First-principles data

Task: estimate the PET-MAD-S 1.6 (machine-learned potential) result for Nb3TaC4 (Pmm2, #25) (remark: without LO-TO splitting).
Answer: highest Γ-point phonon frequency 641 cm-1

Task: estimate the PBE+D3(BJ) result for SbSBr (Pnma) (+1.5% biaxial strain in the (001) plane) (remark: without LO-TO splitting).
Answer: highest Γ-point phonon frequency 315 cm-1

Task: estimate the PET-OMat-S (machine-learned potential) result for Hg8S5Se3 (P3m1, #156) (remark: without LO-TO splitting).
Answer: highest Γ-point phonon frequency 256 cm-1

Q: What does MACE-MPA-0 (machine-learned potential) give for Nb3CS2 (P-3m1, #164) (remark: without LO-TO splitting)?
A: The highest Γ-point phonon frequency is 579 cm-1.

Q: What does PET-OMat-S (machine-learned potential) give for ScInN2 (Cm, #8) (remark: without LO-TO splitting)?
A: The highest Γ-point phonon frequency is 613 cm-1.

Task: estimate the GGA-PBE result for CPb3 (P-4m2, #115) (remark: without LO-TO splitting).
Answer: highest Γ-point phonon frequency 444 cm-1

Q: What does CHGNet 0.3.0 (machine-learned potential) give for TiGe (F-43m, #216) (remark: without LO-TO splitting)?
A: The highest Γ-point phonon frequency is 258 cm-1.

Q: What does PET-MAD-S 1.6+D3(BJ) (machine-learned potential) give for SiH (P-3m1, #164) (remark: without LO-TO splitting)?
A: The highest Γ-point phonon frequency is 2191 cm-1.